DFT results

Calculations on a neutral vacant Sb site (VSb) (next to 3 Ga and 1 In) in monoclinic Ga3In2PSb4 in Cm, no. 8 (cell size N_atoms = 30) with LDA (remark: doubtful) yield a net spin magnetization integrated over the cell of 0.274 Bohr magnetons and a largest on-site spin moment of 0.059 Bohr magnetons.
With PBEsol, we obtain for a Cu atom occupying a Si lattice site (CuSi) in cubic dinickel orthosilicate in Fd-3m, no. 227 (1 in every 4 substituted) a net spin magnetization integrated over the cell of 13 Bohr magnetons and a largest on-site spin moment of 1.460 Bohr magnetons.